| Crystal | Symmetry | System | Method | Remark | Result |
|---|---|---|---|---|---|
| UNCl | #129 | (100) facet, 3.8 Å thick film | MS1 | - | IP 3.8 eV |
| Pt$_{5}$Pd$_{3}$ | #166 | - | HSE06 | - | D(E) averaged from about 0.4 eV below to about 0.4 eV above E$_{F}$ 1.230 states/eV per atom |
| NaPoSe$_{2}$ | #141 | neutral antisite Se on the Na sublattice (SeNa), 32 atoms per supercell | r²SCAN | - | average outward breathing displacement of the defect's nearest neighbours -0.129 Å; largest displacement of a host atom 0.277 Å |
| Ga$_{4}$Al$_{4}$TeSe$_{7}$ | #156 | neutral Se vacancy defect (VSe) (site 7 of 7), 48 atoms per supercell | r2SCAN+D3(BJ) | - | calculated widest DOS gap near the Fermi level E$_{F}$ 0.605 eV; calculated HOMO-LUMO gap 0.605 eV |
| HfZrCTe | #164 | (11$\bar{2}$0) facet, 3.5 Å thick film | r²SCAN | - | WF 3.9 eV |
| SrRuSn$_{3}$ | #107 | - | GGA-PBEsol | - | formation energy -0.4 eV atom⁻¹ |
| HfTaNiSi$_{2}$ | #12 | - | GGA-PBEsol | - | B$_{0}$ 202 GPa |
| AgGaP2S6 | C2 | - | TASK | - | electron effective mass 0.62 m_e |
| Mn$_{3}$Sb$_{2}$ | #166 | (10$\bar{1}$1) facet, 13.4 Å thick film | GGA-PBEsol | doubtful | net magnetization 0.6 Bohr magnetons per atom |
| Ca$_{4}$LaSe$_{5}$ | #139 | neutral Se vacancy defect (VSe) (next to 2 Ca and 4 La), 30 atoms per supercell | LDA | - | D(E) averaged from about 0.4 eV below to about 0.4 eV above E$_{F}$ 0.255 states/eV per atom |
| wollastonite-type CaGeO$_{3}$ | - | Se substitutional on O (SeO) (site 8 of 9), 1-in-18 replacement | HSE06 | - | calculated widest DOS gap near the Fermi level E$_{F}$ 4.706 eV; calculated HOMO-LUMO gap 4.706 eV |
| CsLiCu2Br4 | I222 | - | r²SCAN | - | electron effective mass 0.56 m_e |
| PdGaO2 | R-3m | - | GGA-PBEsol | - | volume 11 A^3/atom |
| Y2Ir3CoGa4 | P-4m2 | neutral Ir vacancy (4-fold site), 30-atom cell | r2SCAN+SOC | - | D(E) averaged from about 0.4 eV below to about 0.4 eV above E$_{F}$ 0.562 states/eV per atom |
| Zr$_{2}$RhNi$_{6}$ | #12 | (001) facet, 12.0 Å thick film | r²SCAN | - | D(E) averaged from about 0.2 eV below to about 0.2 eV above E$_{F}$ 1.151 states/eV per atom |
| Hf2TaMoSi2 | Pmc21 | neutral Ta vacancy, 24-atom cell | r²SCAN | - | average outward breathing displacement of the defect's nearest neighbours -0.065 Å; largest displacement of a host atom 0.156 Å |
| TiSn$_{2}$Se$_{6}$ | #12 | - | rev-vdW-DF2 | - | calculated VBM–CBM gap 0.0 eV |
| Ta$_{2}$Nb$_{5}$ | #139 | neutral Nb vacancy defect (VNb) (site 1 of 3), 35 atoms per supercell | GGA-PBEsol | - | D(E) averaged from about 0.4 eV below to about 0.4 eV above E$_{F}$ 1.338 states/eV per atom |
| CsK$_{3}$Au$_{2}$Sb$_{2}$ | #6 | neutral Cs vacancy defect (VCs), 32 atoms per supercell | r²SCAN | - | total magnetization of the cell 0.992 μB; maximum atom-resolved spin moment 0.079 μB |
| Ba$_{2}$HgPSb | #11 | (100) facet, 7.6 Å thick film | r²SCAN | - | IP 3.1 eV |
| CdZn3S3Te | Cm | Bi substituting for S (site 3 of 3), 1 in 12 | r2SCAN-L | - | calculated widest DOS gap near the Fermi level E$_{F}$ 0.376 eV; calculated HOMO-LUMO gap 0.000 eV |
| MnCu$_{2}$O$_{5}$ | #12 | - | PBEsol+DMFT | - | largest local d moment surviving at long times in the paramagnet 0.812 μB; largest instantaneous d-shell magnetic moment 1.925 μB |
| ilmenite CdSnO$_{3}$ | - | neutral C interstitial (C$_\text{i}$), 40-atom cell, chemical potentials of the pure elements | PET-MAD-S 1.6 (machine-learned potential) | - | defect formation energy 5.0 eV |
| RuRh$_{2}$Pd | #123 | - | GGA-PBEsol | - | D(E) averaged from about 0.2 eV below to about 0.2 eV above E$_{F}$ 1.135 states/eV per atom; average band velocity magnitude at E$_{F}$ 4.401 10⁵ m/s; G$_{Hill}$ 148.5 GPa; E$_{VRH}$ 377.7 GPa; elastic stiffness c11 530.1 GPa; elastic stiffness c12 113.5 GPa |